Q: What does r2SCAN give for NbSe3 (P21/m) (r2SCAN structure, axes b < a < c) (remark: without dispersion, so weakly bound layers or chains may lie too far apart)?
A: The mean Fermi velocity is 4.04 ×10⁵ m/s.

Q: What does LAK give for D022 NbGa3 (r2SCAN-optimized geometry)?
A: The mean Fermi velocity is 4.90 ×10⁵ m/s.

Q: What does HSE06 give for LiAuSn (P63/mmc) (r2SCAN-optimized geometry)?
A: The mean Fermi velocity is 12.5 ×10⁵ m/s.

Task: estimate the HSE06 result for C14 WBe2 (r2SCAN-optimized geometry).
Answer: mean Fermi velocity 5.11 ×10⁵ m/s

Q: What does r2SCAN give for CrB-type YSi (Cmcm) (r2SCAN structure, axes c < a < b)?
A: The mean Fermi velocity is 5.20 ×10⁵ m/s.

Q: What does PBEsol give for Ca5Pt2 (C2/c) (structure optimized with r2SCAN, axes chosen so that a > c > b)?
A: The mean Fermi velocity is 3.78 ×10⁵ m/s.

Task: estimate the r2SCAN result for LaPd3S4 (Pm-3n) (r2SCAN-optimized geometry).
Answer: mean Fermi velocity 3.52 ×10⁵ m/s

Q: What does r2SCAN give for TiPt8 (I4/mmm) (r2SCAN-optimized geometry)?
A: The mean Fermi velocity is 5.46 ×10⁵ m/s.

Q: What does LAK give for Rh8Zn5B4 (Cmmm) (r2SCAN cell and atomic positions, with b > a > c)?
A: The mean Fermi velocity is 6.01 ×10⁵ m/s.

Q: What does LAK give for LaRu2Ge2 (I4/mmm) (r2SCAN-optimized geometry)?
A: The mean Fermi velocity is 5.85 ×10⁵ m/s.

Q: What does PBEsol give for BiRe2O6 (C2/c) (structure optimized with r2SCAN, axes chosen so that a > c > b)?
A: The mean Fermi velocity is 3.49 ×10⁵ m/s.

Q: What does r2SCAN give for TiAs2 (titanium diarsenide) (Pnnm) (r2SCAN cell and atomic positions, with b > a > c)?
A: The mean Fermi velocity is 3.62 ×10⁵ m/s.